CH3OH(ads) on Rh(211) at a preadsorbed hfac coverage of 1.7 nm⁻², 1.78 nm² cell, hfac: hexafluoroacetylacetonate / r2SCAN+rVV10//rev-vdW-DF2 (remark: the same calculation in rev-vdW-DF2 missed its lab check on clean surfaces; the layer has a lower arrangement that the search missed; the search may have missed a lower arrangement of the layer; the slab's lower magnetic state isn't used; the clean surface's cell may differ in width) / change in adsorbate binding energy from the clean surface (positive = weakened, negative = strengthened) -0.41 eV
non-crystalline In-Zn oxide of metal composition In:Zn = 5:1, O atom (neighbours In at 2.22 Å (which has 6 O), In at 2.22 Å (5 O), In at 2.25 Å (6 O), In at 2.29 Å (5 O); 2.43 Å from the defect) at an O vacancy (charge +2; the missing O was bonded to 3 In; nearest metals In at 2.3 Å, In at 2.4 Å, In at 2.4 Å, In at 3.2 Å and In at 3.5 Å) / r2SCAN ΔSCF (remark: not checked against measurements; a learned potential made the glass; without the cell's charged background, about 0.2 eV higher per unit of positive charge) / O 1s BE shift vs. mean O BE of the defect-free film 0.32 eV
non-crystalline Si2N2O with functional groups at areal densities of 1.7 nm⁻² (NH2), 3.4 nm⁻² (OH) and 3.4 nm⁻² (NH), etch step (*O)SiF3 + H2O(g) → *OH + SiF3(OH)(g) (H2O breaking the last Si-O back bond; once the site has reacted with 2 HF; the site also has a dative bond to *NH2), at the Si whose 1.77 Å bond ruptures, initially bound to F at 1.64, 1.64 and 1.67 Å, N at 1.74 Å and O at 1.77 Å, lateral cell area 1.18 nm² / RPBE//r2SCAN+rVV10 (remark: not checked against measurements; its edge-sharing tetrahedra may be unusually reactive; one patch of a glass that a learned potential made; one site of one small amorphous model; other bonds change too; the reference surface relaxed to a lower form; the surface is metastable, as it has a lower form) / reaction energy ΔE_r (free reactants → free products) -0.86 eV / energy of the adsorbed products relative to the separated reactants -0.90 eV / E_des of the gaseous product 0.05 eV
clean (100) surface of cubic TaN after uptake of 20.8 H atoms/nm², periodic surface cell, 0.77 nm² in area / r2SCAN+rVV10 (remark: a rebuilt layer, which a real surface needn't reach; from a provisional projection; r2SCAN+rVV10's magnetism here may be an artefact; the slab may be too thin; the starting surface has a lower form) / mean ICOHP of the intact Ta–N back bonds before modification, for surface Ta bonded to 4 H of the added atoms -3.91 eV / ⟨ICOHP⟩ of intact Ta–N backbonds, after modification, surface Ta with 4 added H -2.88 eV
cubic Y2O3 [Ia-3], N_O–Ca_Y, charge +1, spin 1/2, on the Y site with 6 O at a mean 2.28 Å, about C1 symmetry, nucleus: Y with 6 O at 2.18 to 2.52 Å, 3.36 Å from the atom with the most spin / HSE06 / local spin population from Voronoi analysis 0.005 electrons / spin-up minus spin-down s occupation in the atom's PAW sphere 0.001 electrons / p contribution to the site's PAW-sphere spin magnetisation 0.004 electrons / integrated d spin density inside the atomic PAW sphere 0.003 electrons / f-orbital spin population in the atom's PAW sphere 0.001 electrons
non-crystalline In-Zn oxide of metal composition In:Zn = 1:2, O atom (bonded to 2 In and 2 Zn; 3.38 Å from the defect) at an O vacancy holding one H (charge +1; as H on metal; the missing O was bonded to 3 Zn; nearest metals Zn at 1.7 Å, Zn at 1.8 Å, Zn at 2.7 Å, Zn at 2.9 Å and Zn at 3.2 Å) / r2SCAN (remark: not checked against measurements; a learned potential made the glass; without the cell's charged background, about 0.2 eV higher per unit of positive charge; with the core hole its sign may differ) / initial-state contribution to the O 1s binding energy shift from the average over O atoms in the defect-free film 0.35 eV / O 1s binding energy shift without final-state effects, relative to the same atom in the absence of the defect 0.01 eV
hydroxylated monoclinic HfO2(-111), with 2.3 terminal OH and 2.3 bridging OH per nm², after 4.6 exchanges per nm² of OH for F, one impact of a neutral 50 eV Ar atom, incident along the normal, aimed at a point 0.1 Å from the highest Hf atom, on a line that passes 1.88 Å from F 0.6 Å above the top and 0.10 Å from Hf 0.4 Å below the top, slab at 0 K, at the moment of the greatest force on the projectile / RPBE on r2SCAN geometries (remark: not checked against measurements; the pseudopotentials make the closest collision's repulsion too high; one trajectory, not a mean) / potential energy referenced to the undisturbed surface and a distant projectile 42.43 eV
the reaction RhF6* → RhF5* + F* on Si-terminated MnP-type RhSi(011) (axes b < a < c) precovered with 12.6 Si per nm², 1.58 nm² cell / harmonic transition-state theory on rev-vdW-DF2 (remark: this method missed its lab check on clean surfaces' barriers; the surface itself rearranges; the layer rearranges into a higher form than its reference, and a lower one may exist; an adsorbed state may be short-lived; it may split as it lands; the search may have missed a lower arrangement of the layer; no saddle was found on the path; may be too fast, as any rise to the separated fragments isn't counted; further bonds break past the saddle) / log10(k_1/s⁻¹), forward step, T = 200 °C 13.0 / log10(k_1/s⁻¹), forward step, T = 300 °C 13.0 / log10(k_1/s⁻¹), forward step, T = 400 °C 13.1
wurtzite GaN, O_N–B_Ga, charge +1, Cs symmetry, local vibrational mode: the highest of 10 / r2SCAN / ¹¹B→¹⁰B isotope shift of the harmonic frequency for the defect's B atom 31.1 cm⁻¹
amorphous Ru36Si24O40, melt-quenched, atoms at rest / PBEsol + Kubo-Greenwood (remark: the same calculation in r2SCAN missed its lab check on glasses; the true value may be far higher, owing to localization; glasses richer in Si come out far too low; its elements have begun to separate, so it may depend on the cell's size; a learned potential made the glass) / residual resistivity 472 μΩ·cm
monoclinic ZrO2 [P21/c], Ti on Zr's site, net spin 1 μB at charge +1 and 0 μB at charge 0 / DD-r2SCAN (remark: the same atoms are lower as another defect; the host also self-traps holes; such values missed their lab check) / optical ionization energy (vertical) for hole detrapping from charge +1 2.25 eV
Sn [I41/amd], white-tin-type structure, in tension along [100], other stresses relaxed / r2SCAN (remark: past the peak, where the crystal may have given way) / ε_trans (⊥ load, ⊥ [010]) at ε_axial = +5% 1.5 %